With a collision-limit estimate on ωB97M(2)//PBE0-D3(BJ), we obtain for the gas-phase reaction SbCl3(NHMe2) → SbCl3 + HNMe2 (remark: not checked against measurements) a log₁₀ of the upper-bound high-pressure-limit rate coefficient in s⁻¹ at 200 °C of 11.7 and a log₁₀ of the upper-bound high-pressure-limit rate coefficient in s⁻¹ at 300 °C of 12.9. With r²SCAN, we obtain for the 12 O atoms (those within 4 Å of the defect) at interstitial H (charge -1; as H on metal; nearest metals In at 1.8 Å, In at 2.1 Å, Zn at 2.3 Å, In at 3.2 Å and In at 3.3 Å) in a-InGaZnO (In:Ga:Zn = 5:1:3) (remark: not checked against measurements; a learned potential made the glass; usually not the lowest form at this charge; includes a lasting rearrangement of the glass; without the cell's charged background, about 0.2 eV higher per unit of positive charge) a mean initial-state O 1s core-level shift (CLS) in binding energy vs. the same atoms without the defect of -0.01 eV. Calculations on an F atom (bonded to N; one of 3 alike) of intact adsorbed NF3 on clean Ir(111) (adsorbed at a surface density of 0.98 × 10¹⁴ per cm²) with PBEsol ΔSCF on r2SCAN+rVV10 geometries (remark: not checked against measurements; at best metastable, as a reacted form is lower) yield a ΔBE(F 1s) vs. F bonded to N in NF$_{3}$(g) (adsorbate-free surface work function Φ added) of -3.46 eV. With HSE06 ΔSCF on r2SCAN geometries, we obtain for the Sn$_\text{Hf}$–N$_\text{i}$ pair in monoclinic HfO$_{2}$ (No. 14) (charge -3, on the O site with 3 Hf at 2.04 to 2.14 Å, atom: Sn with 6 O at 2.04 to 2.32 Å and 1 N at 2.14 Å, part of the defect) (remark: such values missed their lab check, which had only other elements) a Sn 3d XPS chemical shift vs. Sn on the Hf site (q = 0) of -0.89 eV.